Simulation summary

## SrPbHfTiO6 (space group #47)
MACE-MPA-0 (machine-learned potential) results
remark: doubtful: the cell and its end members may not have kept one structure
Sr2HfTiO6–Pb2HfTiO6 mixing energy (P4/mmm endmembers as reference): -2.488 meV per atom